At the DFT-PBEsol level, InGaPAs (P3m1) (-1% strain applied along the [0001] axis) shows a mean strain normal to the load axis of 0.214 %.
According to DFT-PBEsol, rutile HfO2 (+1% strain applied along the [110] axis) has a mean strain normal to the load axis of -0.133 %.
At the DFT-PBE level, RuIn3 (P42/mnm) (+3% uniaxial strain along [110]) shows a mean strain normal to the load axis of -0.881 %.
According to DFT-PBE, phenacite-type Ge3N4 (-1.6% strain applied along the [0001] axis) has a mean strain normal to the load axis of 0.318 %.
At the DFT-PBE level, SnO2 (I4/m) (+0.8% uniaxial strain along [001]) shows a mean strain normal to the load axis of -0.255 %.
According to DFT-PBEsol, WMoN (I41md) (-2% uniaxial strain along [110]) has a mean strain normal to the load axis of 0.694 %.
At the DFT-PBEsol level, hexagonal Gd2O3 (-4.5% strain applied along the [1-100] axis) shows a mean strain normal to the load axis of 2.163 %.
According to DFT-PBE, the lithium strontium hafnium germanide Li2SrHfGe2 (P-62m) (-3.6% strain applied along the [11-20] axis) has a mean strain normal to the load axis of 0.753 %.
According to DFT-PBE, InGa4As5 (R3m) (+0.8% uniaxial strain along [1-100]) has a mean strain normal to the load axis of -0.181 %.
At the DFT-PBE level, A7 Sb (-2.25% strain applied along the [1-100] axis) shows a mean strain normal to the load axis of 0.812 %.
According to DFT-PBEsol, InCuO (P2/c) (+3% uniaxial strain along [100]) (remark: doubtful) has a mean strain normal to the load axis of -1.254 %.
At the DFT-PBEsol level, the chromium niobium nitride CrNbN2 (P4/mmm) (-0.8% strain applied along the [001] axis) shows a mean strain normal to the load axis of 0.117 %.
At the DFT-PBE level, CoAuCu2Sn4 (P3m1) (-1% uniaxial strain along [11-20]) shows a mean strain normal to the load axis of 0.347 %.
According to DFT-r2SCAN, the niobium phosphide NbP (I4_1md) (-0.8% strain applied along the [110] axis) has a mean strain normal to the load axis of 0.182 %.
According to DFT (LDA), PbSi7C8 (P3m1) (+1.5% strain applied along the [0001] axis) has a mean strain normal to the load axis of -0.160 %.
According to rev-vdW-DF2, WMoSe2Te2 (P3m1) (-1.5% strain applied along the [11-20] axis) has a mean strain normal to the load axis of 0.280 %.